Simulation summary

According to r2SCAN, the (101̄0) facet of Zr₃Co₂PtAl₃ (space group P6̄2m, hexagonal) (thickness t = 6.0 Å) has a surface energy of 2.28 J/m². At the PBEsol level, the (110) facet of Hf₃Pd₅ (space group P4/mmm, tetragonal) (thickness t = 4.8 Å) shows a surface energy of 1.71 J/m². According to r2SCAN+SOC, the (001) surface of La2AsSe (space group I41/amd) (12.1 Å film) has a surface energy of 0.63 J/m². According to HSE06, the (11-20) surface of LaAuGe (space group P-6m2) (11.0 Å film) (remark: doubtful: it includes the strain energy of another functional's geometry) has a surface energy of 1.17 J/m².